Simulation summary

Formula  Space group  System  Theory  Result
VFeP8  C2/c, monoclinic  -  PBE  magnetic moment per atom 0.14 μ_B/atom
ZrTiSi4  Amm2  at 12 GPa  PBE  computed band gap 0.00 eV
Si7Ge3Sn4  Imm2  +1% uniaxial strain along [010]  PET-OMat-S (machine-learned potential)  average volume per atom 25.3 Å^3/atom
V4Cr2Co3O18  P-1, triclinic  -  PBE+U  average volume per atom 11.2 Å^3/atom
Cd2ZnTe3  Cmc2_1, orthorhombic  +1% (010) biaxial strain  PBEsol  average volume per atom 32.3 Å^3/atom
CdGa  Pnma, orthorhombic  -  PBEsol  N(E) within ~0.2 eV of E_F 0.353 states/eV per atom
CrNbCSi  R3m, rhombohedral  -2.4% biaxial strain in (0001), no Poisson relaxation  PBEsol  N(E) within ~0.2 eV of E_F 0.925 states/eV per atom; average Fermi velocity 2.673 10⁵ m/s; max. atomic spin moment m_s 0.001 μ_B; E_strain 19.85 meV per atom; avg. in-plane stress (+ = tension) -11.27 GPa
Sn2AlBiO6  Fm-3m, cubic  -  r²SCAN  ΔE_f -1.42 eV/atom